Simulation summary

Pm-3m NiAl(110) on P4/mmm TiAlN2(110) [rock salt (100)] by r²SCAN+rVV10 → work of separation 1.73 J/m², shortest distance across 2.03 Å, contact potential 2.43 eV
film of ilmenite-type CaSnO3 (01-12) on Hf2N2S (0001) by r²SCAN+rVV10 → work of separation 1.74 J/m², shortest distance across 2.04 Å, interface dipole -1.73 eV
P-4m2 InGaSb2(100) [zincblende (110)] on F-43m ZnSe(110) by r²SCAN+rVV10 → work of separation 0.367 J/m², shortest distance across 2.58 Å, interface dipole -0.325 eV
Pm-3m SrMnO3(111) on R-3c Al2O3(01-12) by r²SCAN+rVV10 → work of separation 1.92 J/m², shortest distance across 1.71 Å, interface dipole -1.61 eV
film of Sr3SiO (010) on Sr2Si (100) by r²SCAN+rVV10 → work of separation 1.13 J/m², shortest distance across 2.29 Å, interface dipole 0.291 eV
Al3Sc (111) on top of LaOCl (001) (matlockite type) by r²SCAN+rVV10 (remark: this method failed a lab check: a work of adhesion's change between two substrates) → work of separation 0.330 J/m², work of adhesion (at most twice the metal's surface energy) 0.326 J/m², contact angle 142 degrees
film of CoCr2O4 (100) on monoclinic Al2O3 (100) by r²SCAN+rVV10 → work of separation 1.14 J/m², shortest distance across 1.89 Å, interface dipole 0.323 eV
R-3c GaF3(01-12) on Pbca HfO2(010) by r²SCAN+rVV10 → work of separation 2.08 J/m², shortest distance across 1.89 Å, interface dipole 2.44 eV
film of In (001) on Ti5Si4 (101), lattice match 4 by r²SCAN+rVV10 → work of separation 2.27 J/m², shortest distance across 2.74 Å, contact potential -0.351 eV
Fm-3m Cu(111) on P-4m2 InGaSb2(100) [zincblende (110)] by r²SCAN+rVV10 (remark: this method failed a lab check: work of separation) → work of separation 1.59 J/m²
film of La2SiO5 (10-1) on Ca4P2O (110) by r²SCAN+rVV10 → work of separation 0.707 J/m², shortest distance across 2.25 Å, interface dipole 0.692 eV
film of RuB2 (110) on SrZn2As2 (10-11) by r²SCAN+rVV10 (remark: this method failed a lab check: work of separation) → work of separation 1.21 J/m²
P213 RhSi(100) on P63mc GaN(10-10) by r²SCAN+rVV10 (remark: this method failed a lab check: work of separation) → work of separation 2.12 J/m²
film of Nb3Te (110) on Ca2Ta2O7 (110) by r²SCAN+rVV10 (remark: this method failed a lab check: work of separation) → work of separation 2.23 J/m²
film of A15 W (110) on rhombohedral Al2O3 (01-12) by r²SCAN+rVV10 (remark: this method failed a lab check: work of separation) → work of separation 2.00 J/m²
film of TbMg (110) on FePt (100), lattice match 4 by r²SCAN+rVV10 → work of separation 4.41 J/m², shortest distance across 2.58 Å, contact potential -1.06 eV
film of CaTe (100) on Sb2Te3 (0001) by r²SCAN+rVV10 → work of separation 0.290 J/m², shortest distance across 3.53 Å, interface dipole -0.0417 eV
Rh (001) on top of PbWO4 (101) (scheelite type) by r²SCAN+rVV10 (remark: this method failed a lab check: a work of adhesion's change between two substrates) → work of separation 1.02 J/m², work of adhesion (at most twice the metal's surface energy) 1.02 J/m², contact angle 132 degrees
film of AlP (100) on MoSe2 (0001), lattice match 2 by r²SCAN+rVV10 → work of separation 0.361 J/m², shortest distance across 2.67 Å, interface dipole 0.681 eV
Pmc21 AlInN2(100) [wurtzite (11-20)] on Pnma Mg2SiO4(101) by r²SCAN+rVV10 → work of separation 1.76 J/m², shortest distance across 2.00 Å, interface dipole 0.813 eV
film of BaZnO2 (10-10) on PbTi3O7 (001) by r²SCAN+rVV10 → work of separation 1.85 J/m², shortest distance across 1.80 Å, interface dipole -1.30 eV
film of Hf5Si3 (0001) on hexagonal CdSe (11-20) by r²SCAN+rVV10 (remark: this method failed a lab check: work of separation) → work of separation 2.17 J/m²
R-3c TeO3(01-12) on Fm-3m LiCl(100) by r²SCAN+rVV10 → work of separation 0.891 J/m², shortest distance across 1.95 Å, interface dipole 1.30 eV
film of Hf2Ge (101) on NiSb2 (010) by r²SCAN+rVV10 → work of separation 2.02 J/m², shortest distance across 2.78 Å, contact potential -1.09 eV
film of AlGaAs2 (100) [zincblende (110)] on BiOBr (001), lattice match 2 by r²SCAN+rVV10 → work of separation 0.231 J/m², shortest distance across 2.98 Å, interface dipole 0.349 eV
film of BaCO3 (100) on TiO2 (101) (P4_2/mnm) by r²SCAN+rVV10 → work of separation 1.02 J/m², shortest distance across 2.04 Å, interface dipole -1.75 eV
film of Bi2Se3 (0001) on LiI (111) by r²SCAN+rVV10 → work of separation 0.319 J/m², shortest distance across 2.59 Å, interface dipole 0.117 eV
film of TiGa3 (101) on ZnAl2S4 (111) by r²SCAN+rVV10 (remark: this method failed a lab check: work of separation) → work of separation 1.37 J/m²
film of Si3Ge (112) [diamond structure (110)] on AlGaAs2 (112) [zincblende (110)] by r²SCAN+rVV10 → work of separation 2.35 J/m², shortest distance across 2.39 Å, interface dipole 0.279 eV
film of AgAlTe2 (101) on TlInTe2 (100) by r²SCAN+rVV10 → work of separation 0.364 J/m², shortest distance across 2.81 Å, interface dipole 0.0271 eV
Ce (111) on top of Ti2N (101) (anti-rutile type) by r²SCAN+rVV10 → work of separation 3.03 J/m², work of adhesion (at most twice the metal's surface energy) 2.87 J/m², contact angle 0 degrees, spacing 1.99 Å
film of TiGe2 (111) on ZrSi2 (021) by r²SCAN+rVV10 → work of separation 1.94 J/m², shortest distance across 2.33 Å, contact potential -0.438 eV